First-principles data

According to MACE-MPA-0 (machine-learned potential), GaNaTe₂ (space group I4/mcm) has a mean atomic volume of 29.7 Å^3/atom.

According to DFT (PBEsol), GeSi₂ (space group C2/m) (-3% [100] uniaxial strain) (remark: doubtful: the gap is so narrow that the bands may be crossed or inverted) has a calculated smallest valence-to-conduction band gap at the same k-point of 0.161 eV.

At the DFT (PBEsol) level, Bi₂K₃Li₃ (space group P6̄m2) shows a ΔEf of -0.30 eV per atom.

At the DFT (PBEsol) level, BaPbZr2O6 (space group Pmm2) shows a calculated band gap Eg of 3.28 eV.

According to MACE-MPA-0 (machine-learned potential), Al₂GaN₃ (space group P3m1) has an elastic stiffness constant C44 of 95.04 GPa, a Poisson's ratio (Voigt–Reuss–Hill average) of 0.252, a theoretical Vickers hardness (Hv, empirical model) of 16.44 GPa, a longitudinal sound velocity vl (polycrystalline) of 8.870 km/s, a polycrystalline shear wave velocity of 5.109 km/s and an elastic Debye temperature θD of 759.6 K.

At the DFT (PBEsol) level, AlBiO₆ScTi (space group R3) (-0.8% equibiaxial strain in (0001)) (remark: doubtful: the cells may differ in a second way, such as a distortion that only some of them made, so their differences needn't come from the stated change) shows a mean atomic volume of 11.4 Å^3/atom.

According to DFT-LDA, GeSeSnTe (space group R3m) (remark: doubtful) has a reciprocal of the direction-averaged inverse hole effective mass of 0.210 m_e.

At the DFT (PBE) level, Ba2AgSi3 (space group Fddd) (-1.2% uniaxial strain along [001]) shows a first-shell Ba bond distance (max.) of 3.594 Å and a mean transverse strain ε_trans of 0.208 %.

According to DFT (PBE), AlGaO₄Zn (space group Imma) (+2.4% equibiaxial strain in (001)) has a calculated smallest valence-to-conduction band gap at the same k-point of 3.132 eV.

At the r2SCAN meta-GGA level, Al₂GaInSb₄ (space group Cm) shows a calculated smallest valence-to-conduction band gap at the same k-point of 0.735 eV.

At the DFT (PBEsol) level, pyrite-type platinum diphosphide (-1.5% equibiaxial strain in (001)) shows a reciprocal of the direction-averaged inverse hole effective mass of 0.230 m_e, an E_strained − E_unstrained of 10.85 meV atom⁻¹ and an average of the two in-plane principal stresses (tension taken as positive) of -7.688 GPa.

According to DFT (PBE), CdKSb (space group P4/nmm) has a mean atomic volume of 32.8 Å^3/atom.

At the DFT (PBEsol) level, Fe₂MnPd₄Pt₅ (space group Pmm2) (in the unit cell of MnFe₂Pd₄Ni₅) shows a magnetic moment per atom of 1.03 Bohr magnetons per atom.

At the MACE-MPA-0 (machine-learned potential) level, C₄Ge₃Si₆Sn (space group R3m) shows a B0 of 95 GPa.

According to DFT (PBEsol), AsGa₄P₃ (space group Amm2) has a Hill shear modulus of 50.48 GPa, a modulus of elasticity (Hill average) of 125.4 GPa, a Poisson's ratio (Voigt–Reuss–Hill average) of 0.242, a theoretical Vickers hardness (Hv, empirical model) of 7.623 GPa and a longitudinal sound velocity vl (polycrystalline) of 5.754 km/s.

At the SevenNet-l3i5 (machine-learned potential) level, Sc₂SnZn (space group P4/mmm) (remark: doubtful: it relaxed to a cell whose proportions differ from the given one's by over 8%) shows a ΔEf of -0.48 eV per atom.

At the DFT (PBE) level, CrO₆VY₂ (space group P4/mmm) shows a density of electronic states g(E) within roughly 0.2 eV on either side of the Fermi level of 0.335 states/eV per atom, a spin polarisation of the electronic states near the Fermi level of 38.09 % and a largest atomic spin magnetic moment of 2.562 Bohr magnetons.

At the r2SCAN meta-GGA level, a sheet of SbScSeTe₂ (ε_biax = +4% in plane) shows a lowest ω_opt(Γ) (< 0 if imaginary) of 31.71 cm-1.

In experiments on SiO2 (P3221), the electronic permittivity is 2.4 (α-quartz). According to r2SCAN meta-GGA, α-quartz silicon(IV) oxide has a lowest ω_opt(Γ) (< 0 if imaginary) of 129.1 cm-1 and an ε∞ (isotropic average) of 2.383.

At the PBE+D3(BJ) level, tetrachlorotitanium (space group P2/c) (in the unit cell of ZrCl₄) (remark: doubtful) shows a CBM effective mass of 5.70 m_e.

At the WC level, CoFe (space group R3̄m) (remark: doubtful: it includes the strain energy of another functional's geometry) shows a relative energy E_rel (reference: Cmmm structure) of 65.17 meV atom⁻¹.

At the DFT (PBE) level, BiGeS₄Sb (space group I4̄m2) shows a ΔEf of -0.18 eV per atom.

According to DFT (PBEsol), F₁₂GaRb₄V (space group P3̄m1) (+3% [0001] uniaxial strain) (remark: without LO-TO splitting) has a maximum zone-center phonon frequency (no LO-TO splitting) of 691 cm-1.

At the PET-MAD-S 1.6 (machine-learned potential) level, Al₃B₅N₄P₄ (space group Cm) shows a mean atomic volume of 11.9 Å^3/atom.